DFT results

1. magnesium substituted for titanium at the (131) twin boundary in C54-structured TiSi2, boundary solute density of one atom per 0.73 nm², a, b and c assigned from shortest to longest axis: r²SCAN (remark: not checked against measurements) energy change on moving the solute from a substitutional site in bulk TiSi2 to the most stable segregation site -0.50 eV